DFT results

compound & space group & case & functional & remark & result \\
\hline
TiTa$_3$Ru$_4$ & Cmmm, No. 65 & - & BLYP & doubtful: it includes the strain energy of another functional's geometry & enthalpy of formation -0.4 eV/atom \\
GeSi3O8 & Pmmm & at 10 GPa & rigid-ion Morse (force field) & - & volume per atom 8 Å3/atom \\
CdSrHg$_2$ & Fm-3m, No. 225 & - & WC & - & calculated energy gap 0.0 eV \\
LiYAuP$_2$ & Pmmm, No. 47 & - & DFT-PBEsol & - & calculated energy gap 0.0 eV \\